compound	symmetry	method	C_abs/V of a small sphere in water (400–700 nm) [μm²/μm³]	C_abs/V of a small sphere in water (700–1350 nm) [μm²/μm³]
orthorhombic SnIn₃Mg₂	Fmmm	DFT (r2SCAN)	8.7	1.4
monoclinic NiMg₁₁Y	C2/m	DFT (r2SCAN)	12	3.7